First-principles data

compound; case; theory; remark; mean ICOHP(O–Si) for added O with 1 C and 1 Si neighbours [eV]; mean O–Si BO from ICOBI for added O bound to 1 C and 1 Si; mean ICOHP of O–C pairs for added O bonded to 1 C and 1 Si [eV]; mean C–O bond order ICOBI for added O bonded to 1 C and 1 Si
4H-SiC(000-1), with one H on each top C atom, after adsorbing 2.0 O per nm²; 0.98 nm² cell; r2SCAN+rVV10; "a rebuilt layer, which a real surface needn't reach; from a provisional projection; on the hexagonally stacked one of this polytype's two terraces"; -6.21; 0.55; -11.60; 0.98